Within PBEsol, FeMn2Te3 (R-3c) (-1.5% (0001) biaxial strain) is found to have a strain normal to the (0001) plane of 0.726 %.
Within PBE, Bi2TiZn (P3m1) (-1.2% (0001) biaxial strain) is found to have a strain normal to the (0001) plane of 1.639 %.
Within PBE, Co2Ir (P3m1) (-3% (0001) biaxial strain) is found to have a strain normal to the (0001) plane of 1.849 %.
Within LDA, C14 Laves phase TiFe2 (P63/mmc) (-1.6% biaxial strain in the (0001) plane) is found to have a strain normal to the (0001) plane of 1.399 %.
α-silicon nitride (+1% (0001) biaxial strain) was studied in PBE, where its strain normal to the (0001) plane equals -0.532 %.
Within PBEsol, Ta4Nb3C7 (R-3m) (-3% biaxial strain in the (0001) plane) is found to have a strain normal to the (0001) plane of 2.322 %.
Within PBE, Sn2GeSi (R3m) (+3.6% (0001) biaxial strain) is found to have a strain normal to the (0001) plane of -1.698 %.
Ni6As2P (P-6) (+1.5% (0001) biaxial strain) was studied in PBEsol, where its strain normal to the (0001) plane equals -2.029 %.
Within r2SCAN+D3(BJ), Al2In2N3Sb (P3m1) (-1% (0001) biaxial strain) is found to have a strain normal to the (0001) plane of 0.289 %.
Within PBE+D3(BJ), Pt3S2Se4 (P3m1) (+1% (0001) biaxial strain) is found to have a strain normal to the (0001) plane of -1.448 %.
ZrHfN2 (P-6m2) (+0.8% (0001) biaxial strain) was studied in LDA, where its strain normal to the (0001) plane equals -0.379 %.
24R-silicon carbide (R3m) (+2.4% (0001) biaxial strain) was studied in PBE, where its strain normal to the (0001) plane equals -0.434 %.
wurtzite indium arsenide (P63mc) (+0.5% (0001) biaxial strain) was studied in PBEsol, where its strain normal to the (0001) plane equals -0.281 %.
Within PBE, Li16Ta2N8O (R-3) (-0.75% biaxial strain in the (0001) plane) is found to have a strain normal to the (0001) plane of 0.666 %.
Within PBE+D3(BJ), ZrWS4 (P-6m2) (+1% biaxial strain in the (0001) plane) is found to have a strain normal to the (0001) plane of -0.297 %.
Ag3In (P-3m1) (-2.4% biaxial strain in the (0001) plane) was studied in r2SCAN, where its strain normal to the (0001) plane equals 2.086 %.